Calculated properties

When Sc$_\text{i}$ in diamond cubic elemental silicon [Fd$\bar{3}$m, no. 227] (charge +1, spin 1, about C3v symmetry, nucleus: Sc with 10 Si at 2.50 to 2.82 Å, part of the defect and with the most spin) is calculated with HSE (remark: transition-metal guests' couplings missed their lab check; the ground state is unsure; the orbital term is left out, and may be large), the weakest principal component of the scandium-45 hyperfine interaction is -12.7 MHz, the eigenvalue of the hyperfine matrix A(⁴⁵Sc) with the middle absolute value is -12.7 MHz, the largest-magnitude principal ⁴⁵Sc HFCC is -24.6 MHz and the core-polarization contribution to the ⁴⁵Sc isotropic hyperfine coupling constant is -38.1 MHz. When Sc$_\text{Si}$ in alpha-quartz silicon(IV) oxide (charge 0, spin 1/2, about C1 symmetry, nucleus: Sc with 4 O at 1.89 to 2.11 Å, part of the defect, 2.11 Å from the atom with the most spin) is calculated with HSE (remark: transition-metal guests' couplings missed their lab check; HSE06, which gave the structure, may spread the hole too far), the weakest principal component of the scandium-45 hyperfine interaction is -19.8 MHz, the eigenvalue of the hyperfine matrix A(⁴⁵Sc) with the middle absolute value is -20.2 MHz, the largest-magnitude principal ⁴⁵Sc HFCC is -20.6 MHz and the core-polarization contribution to the ⁴⁵Sc isotropic hyperfine coupling constant is 2.27 MHz.